Calculated properties

Formula, Space group, Case, Theory, Remark, Result
hafnium dioxide, "Pca21, No. 29", "nitrogen–nitrogen defect pair (NO–NO), charge +3, spin 1/2, on the O site with 3 Hf at a mean 2.10 Å and the O site with 4 Hf at a mean 2.18 Å, about C1 symmetry, nucleus: O with 3 Hf at 2.02 to 2.10 Å, 2.87 Å from the atom with the most spin", HSE06, the electron may be partly the host's own, isotropic ¹⁷O hyperfine coupling a -6.58 MHz; axial ¹⁷O hyperfine coupling b (A∥ = a + 2b) -2.47 MHz; net spin on the atom (in its Voronoi cell) 0.014 electrons; net s spin on the atom (in its PAW sphere) 0.001 electrons; net p spin on the atom (in its PAW sphere) 0.011 electrons
alpha-Al2O3, R-3c, "Cd on Al's site, charge +1, spin 1, about C3 symmetry, nucleus: O with 4 Al at 1.86 to 1.98 Å, 2.6 Å from the atom with the most spin, mean of 3 alike", PBEsol on HSE06 geometries, -, isotropic ¹⁷O hyperfine coupling a -1.83 MHz; axial ¹⁷O hyperfine coupling b (A∥ = a + 2b) -3.81 MHz; quadrupole coupling eQVzz/h of ¹⁷O 1.66 MHz; net spin on the atom (in its Voronoi cell) 0.047 electrons